monoclinic Li11 Na4 Nb5 O20 (P2/c) by HSE06 -> computed E$_{g}$^dir 5.72 eV, ρ 3.97 g/cc, decomposition energy ΔE$_{d}$ (compound minus competing phases) 10 meV/atom
monoclinic Br2 Cl8 Pd5 (C2/m) by r2SCAN+rVV10 -> volume per atom 23.2 A^3/atom
monoclinic Br3 Lu2 O3 Sb1 (C2/m) by r²SCAN -> high-frequency dielectric constant ε$_{∞}$ (r2SCAN) 4.69
B32 NaIn by GGA-PBE -> magnetic moment per atom 0.00 μB per atom
orthorhombic neodymium chromite (Pnma) by GGA-PBE -> ρ 6.93 g/cc, decomposition energy ΔE$_{d}$ (compound minus competing phases) -68 meV/atom [expt.: density 7.088 g/cm³ (perovskite, from unit-cell volume)]
rhombohedral Cd1 O3 Sb1 (R3) by r2SCAN+D4 -> volume per atom 13.4 A^3/atom
cubic Ir1 Ti2 V1 (Fm-3m) by GGA-PBE -> ρ 9.35 g/cc, decomposition energy ΔE$_{d}$ (compound minus competing phases) 1 meV/atom, cohesive energy per atom 6.37 eV/atom, density of states at the Fermi level 0.91 per eV per atom
clinopyroxene MgFeSi2O6 (No. 15) by r2SCAN+U -> formation energy -2.80 eV/atom [expt.: MgFeSi2O6 (hypersthene, Pbca): formation enthalpy -2.856 eV/atom]
tetragonal Ba3 F4 Mn2 Sb2 (I4/mmm) by GGA-PBE -> formation energy -2.32 eV/atom
trigonal As2 Mg3 Ni1 (P-3m1) by r²SCAN -> ρ 4.43 g/cc, decomposition energy ΔE$_{d}$ (compound minus competing phases) 380 meV/atom, cohesive energy per atom 2.87 eV/atom
monoclinic Fe1 Ga1 O4 Pb1 (C2) by r2SCAN+U -> ρ 6.09 g/cc
ZnMn3Se4 (Pmn21) by r²SCAN -> volume per atom 24.5 A^3/atom
triclinic P2 Po1 S5 Sr2 (P-1) by r²SCAN -> formation energy -1.18 eV/atom
Ca2SiP4 (I-42d) by DD-r2SCANH -> lowest direct band-to-band transition energy minus band gap in DD-r2SCANH 0.00 eV
monoclinic Ge1 Se1 Te1 (Cc) by r2SCAN+rVV10 -> volume per atom 30.7 A^3/atom
Cr2(CN2)3 (C2/m) by r²SCAN -> ρ 3.06 g/cc, decomposition energy ΔE$_{d}$ (compound minus competing phases) 76 meV/atom, cohesive energy per atom 5.57 eV/atom